Simulation summary

Y6AuAg5 (space group P2/m)
functional: PBEsol
density of states within about 0.4 eV of the Fermi level: 0.759 states/eV per atom

B2 CoGa (space group Pm-3m), Sn substituting for Co, 1 in 16
functional: r²SCAN
density of states within about 0.4 eV of the Fermi level: 0.416 states/eV per atom
spin polarisation near the Fermi level: 3.36 %
net spin moment of the cell: 9.766 μB
largest spin moment on one atom: 0.861 μB

Sn7Ge4Si (space group P3m1), V_Ge⁰ defect (site 2 of 4), 36 atoms/cell
functional: optB86b-vdW
density of states within about 0.4 eV of the Fermi level: 0.249 states/eV per atom

K2NbRuO6 (space group Fm-3m)
functional: PBEsol
density of states within about 0.4 eV of the Fermi level: 0.483 states/eV per atom

In4HgSe3 (space group Pmn21)
functional: PBEsol
density of states within about 0.4 eV of the Fermi level: 0.094 states/eV per atom
shear modulus (Hill average): 5.58 GPa
Young's modulus (Hill average): 15.87 GPa
Poisson's ratio (Hill average): 0.423
longitudinal speed of sound in a polycrystal: 2.693 km/s
transverse speed of sound in a polycrystal: 0.984 km/s

Y5Rh2Ag (space group Fmmm), Mg substituting for Ag, 1 in 4
functional: r²SCAN+SOC
density of states within about 0.4 eV of the Fermi level: 0.862 states/eV per atom

W2MoReS8 (space group Imm2), Re_W⁰ defect, 24 atoms/cell
functional: rev-vdW-DF2
remark: doubtful: the cells may differ in a second way, such as a distortion that only some of them made, so their differences needn't come from the stated change
density of states within about 0.4 eV of the Fermi level: 0.399 states/eV per atom

V3Pt5 (space group Amm2)
functional: r²SCAN
density of states within about 0.4 eV of the Fermi level: 0.942 states/eV per atom

TiCoPtCu (space group Pmmm), Au_Pt defect, 1 out of 8
functional: HSE06
density of states within about 0.4 eV of the Fermi level: 0.335 states/eV per atom

CaIrPtSi2 (space group P4/nmm)
functional: BLYP
density of states within about 0.4 eV of the Fermi level: 0.369 states/eV per atom

Co7Ag5Cu2 (space group P3m1), Ni_Co defect (site 1 of 7), dopant: Ni, 3.57%
functional: vdW-DF2
density of states within about 0.4 eV of the Fermi level: 0.753 states/eV per atom
spin polarisation near the Fermi level: -60.16 %
net spin moment of the cell: 46.45 μB
largest spin moment on one atom: 1.739 μB

Zr3In2Al (space group P4/mmm)
functional: r²SCAN
density of states within about 0.4 eV of the Fermi level: 0.628 states/eV per atom

Nb14WFe (space group P4/mmm), Fe_Nb⁰ defect (site 1 of 5), 32 atoms/cell
functional: r²SCAN+rVV10
density of states within about 0.4 eV of the Fermi level: 1.049 states/eV per atom

TaNb2Ge2 (space group P4/mbm), In substituting for Ge, 1 in 12
functional: r²SCAN
density of states within about 0.4 eV of the Fermi level: 0.490 states/eV per atom

Sc4Mo4B3C3 (space group P-1)
functional: HSE06
density of states within about 0.4 eV of the Fermi level: 0.356 states/eV per atom
energy of mixing from Sc2Mo2C3 and Sc2Mo2B3 in the C2/m structure: 13.53 meV/atom

KCu4S3 (space group P4/mmm)
functional: HSE06
density of states within about 0.4 eV of the Fermi level: 0.337 states/eV per atom

Y2Rh3Si (space group R-3m), B_i⁰ defect, 24 atoms/cell
functional: PBEsol
density of states within about 0.4 eV of the Fermi level: 0.480 states/eV per atom

Fe3Co2Ni7 (space group Amm2)
functional: HSE06
density of states within about 0.4 eV of the Fermi level: 0.197 states/eV per atom
spin polarisation near the Fermi level: -3.15 %
largest spin moment on one atom: 3.391 μB

NbAu2 (space group P6/mmm), Re_Au defect, dopant: Re, 16.7%
functional: HSEsol
density of states within about 0.4 eV of the Fermi level: 0.542 states/eV per atom

MoRu5Al4 (space group P4/mmm), Si_Al defect (8-fold site), 1 out of 16
functional: PBEsol
density of states within about 0.4 eV of the Fermi level: 0.667 states/eV per atom

Mg2ZrRh (space group F-43m), V_Mg⁰ defect (next to 4 Mg and 4 Zr), 32 atoms/cell
functional: rMGGAC
density of states within about 0.4 eV of the Fermi level: 0.661 states/eV per atom

TaCoSi (space group Pnma), Ti substituting for Ta, 1 in 8
functional: PBEsol
density of states within about 0.4 eV of the Fermi level: 0.510 states/eV per atom

ZrMoAl6 (space group P4/mmm), Nb substituting for Zr, 1 in 4
functional: r²SCAN
density of states within about 0.4 eV of the Fermi level: 0.320 states/eV per atom

Sr6NbO8 (space group I4/mmm), Cl substituting for O (6-fold site), 1 in 16
functional: optPBE-vdW
density of states within about 0.4 eV of the Fermi level: 0.459 states/eV per atom

Nb4Mo5 (space group P-3m1), Ti_Nb defect (next to 8 Mo and 6 Nb), 1 out of 16
functional: PBEsol
density of states within about 0.4 eV of the Fermi level: 0.591 states/eV per atom

MgY2Rh (space group P4/mmm)
functional: PBEsol
density of states within about 0.4 eV of the Fermi level: 0.794 states/eV per atom

LaYBi (space group P4/nmm), V_Y⁰ defect, 24 atoms/cell
functional: PBEsol
density of states within about 0.4 eV of the Fermi level: 1.151 states/eV per atom

Nb4MoS10 (space group R3m), V_Nb⁰ defect (site 4 of 4), 45 atoms/cell
functional: r²SCAN+D3(BJ)-ATM
density of states within about 0.4 eV of the Fermi level: 0.472 states/eV per atom

Sr2MgPd3Ge4 (space group P-4m2), Mg_Pd⁰ defect (5-fold site), 30 atoms/cell
functional: HISS
density of states within about 0.4 eV of the Fermi level: 0.368 states/eV per atom

Pt3NiSe8 (space group R-3m), P substituting for Se (next to 3 Pt), 1 in 32
functional: HSE06+D3(BJ)
density of states within about 0.4 eV of the Fermi level: 0.137 states/eV per atom

HfCoNiSi3 (space group R3m)
functional: r²SCAN
density of states within about 0.4 eV of the Fermi level: 0.349 states/eV per atom

HfZrS3Te (space group P-3m1), V_Zr⁰ defect, 36 atoms/cell
functional: MS0
density of states within about 0.4 eV of the Fermi level: 0.168 states/eV per atom